a-Si₀.₇Mg₀.₃O₁.₀₃N₀.₄₄/single-layer MoS₂ insulator-semiconductor interface by dielectric-dependent PBE0 (remark: a learned potential made the glass; this method failed its lab check) → calculated insulator gap 6.246 eV
a-Nb₀.₇Ti₀.₃O₂.₃₅/4H-SiC insulator-semiconductor interface by dielectric-dependent PBE0 (remark: a learned potential made the glass) → calculated insulator gap 5.312 eV
a-AlSmO₃/4H-SiC insulator-semiconductor interface by dielectric-dependent PBE0 (remark: a learned potential made the glass; 4f levels left out) → calculated insulator gap 6.228 eV
amorphous Al1O1.09N0.27 on GaN by dielectric-dependent PBE0 (remark: a learned potential made the glass) → calculated insulator gap 5.925 eV
a-Ta₀.₇Ga₀.₃O₂.₂/4H-SiC insulator-semiconductor interface by dielectric-dependent PBE0 (remark: a learned potential made the glass) → calculated insulator gap 6.054 eV
a-Mg₀.₈Al₀.₂O₁.₁/4H-SiC insulator-semiconductor interface by dielectric-dependent PBE0 (remark: a learned potential made the glass) → calculated insulator gap 6.066 eV
amorphous Ta2O5 on 4H-SiC by dielectric-dependent PBE0 (remark: a learned potential made the glass) → calculated insulator gap 5.679 eV
amorphous La0.7Sc0.3O1.5 on 4H-SiC by dielectric-dependent PBE0 (remark: a learned potential made the glass) → calculated insulator gap 5.173 eV
a-AlGaO₃/single-layer WS₂ insulator-semiconductor interface by dielectric-dependent PBE0 (remark: a learned potential made the glass; this method failed its lab check) → calculated insulator gap 5.827 eV
amorphous Ba0.7Zr0.3O1.3 on Si by dielectric-dependent PBE0 (remark: a learned potential made the glass; this method failed its lab check) → calculated insulator gap 4.885 eV
amorphous Si0.7Mg0.3O1.7 on SiGe by dielectric-dependent PBE0 (remark: a learned potential made the glass; this method failed its lab check) → calculated insulator gap 8.444 eV
a-Sr₀.₇Hf₀.₃O₁.₃/GaN insulator-semiconductor interface by dielectric-dependent PBE0 (remark: a learned potential made the glass) → calculated insulator gap 5.323 eV
a-Al₀.₆Hf₀.₄O₁.₂₄N₀.₃₁/GaN insulator-semiconductor interface by dielectric-dependent PBE0 (remark: a learned potential made the glass) → calculated insulator gap 5.506 eV
a-Al₀.₆Y₀.₄O₁.₂₉N₀.₁₄/GaN insulator-semiconductor interface by dielectric-dependent PBE0 (remark: a learned potential made the glass) → calculated insulator gap 5.719 eV
a-Be₀.₈Si₀.₂O₁.₂/Si insulator-semiconductor interface by dielectric-dependent PBE0 (remark: a learned potential made the glass; this method failed its lab check) → calculated insulator gap 8.355 eV
a-Ta₀.₉La₀.₁O₁.₇₅N₀.₄₄/4H-SiC insulator-semiconductor interface by dielectric-dependent PBE0 (remark: a learned potential made the glass) → calculated insulator gap 4.388 eV
a-Sr₀.₇Tb₀.₃O₁.₁₅/4H-SiC insulator-semiconductor interface by dielectric-dependent PBE0 (remark: a learned potential made the glass; 4f levels left out) → calculated insulator gap 4.656 eV
a-Mg₀.₈Ba₀.₂O/Ge insulator-semiconductor interface by dielectric-dependent PBE0 (remark: a learned potential made the glass; this method failed its lab check) → calculated insulator gap 5.392 eV
amorphous Mg0.6Hf0.4O0.85N0.37 on SiGe by dielectric-dependent PBE0 (remark: a learned potential made the glass; this method failed its lab check) → calculated insulator gap 4.319 eV
a-Zn₀.₆Hf₀.₄O₁.₄/Si insulator-semiconductor interface by dielectric-dependent PBE0 (remark: a learned potential made the glass; this method failed its lab check) → calculated insulator gap 4.616 eV
a-SiO₁.₂₂N₀.₅₂/Si insulator-semiconductor interface by dielectric-dependent PBE0 (remark: a learned potential made the glass; this method failed its lab check) → calculated insulator gap 6.575 eV
a-B₀.₆Ga₀.₄O₁.₅/InAs insulator-semiconductor interface by dielectric-dependent PBE0 (remark: a learned potential made the glass; this method failed its lab check) → calculated insulator gap 7.348 eV
amorphous Ta0.7Y0.3O2.2 on Ge by dielectric-dependent PBE0 (remark: a learned potential made the glass; this method failed its lab check) → calculated insulator gap 5.854 eV
a-MgTiO₃/Si insulator-semiconductor interface by dielectric-dependent PBE0 (remark: a learned potential made the glass; this method failed its lab check) → calculated insulator gap 5.236 eV
a-Hf₀.₅In₀.₅O₁.₅N₀.₁₇/4H-SiC insulator-semiconductor interface by dielectric-dependent PBE0 (remark: a learned potential made the glass) → calculated insulator gap 3.605 eV
a-Ba₂Lu₂O₅/GaN insulator-semiconductor interface by dielectric-dependent PBE0 (remark: a learned potential made the glass) → calculated insulator gap 4.867 eV
a-La₀.₅Ta₀.₅O₁.₂₂N₀.₅₂/3C-SiC insulator-semiconductor interface by dielectric-dependent PBE0 (remark: a learned potential made the glass; this method failed its lab check) → calculated insulator gap 4.245 eV
a-ScO₁.₂₉N₀.₁₄/GaN insulator-semiconductor interface by dielectric-dependent PBE0 (remark: a learned potential made the glass) → calculated insulator gap 5.055 eV
a-Tm₀.₉Y₀.₁O₁.₅/GaN insulator-semiconductor interface by dielectric-dependent PBE0 (remark: a learned potential made the glass; 4f levels left out) → calculated insulator gap 5.814 eV
a-Y₀.₉La₀.₁O₁.₂₉N₀.₁₄/SiGe insulator-semiconductor interface by dielectric-dependent PBE0 (remark: a learned potential made the glass; this method failed its lab check) → calculated insulator gap 4.322 eV
amorphous Al0.7Ga0.3O1.09N0.27 on Ge by dielectric-dependent PBE0 (remark: a learned potential made the glass; this method failed its lab check) → calculated insulator gap 4.930 eV
a-AlLuO₃/InAs insulator-semiconductor interface by dielectric-dependent PBE0 (remark: a learned potential made the glass; this method failed its lab check) → calculated insulator gap 6.397 eV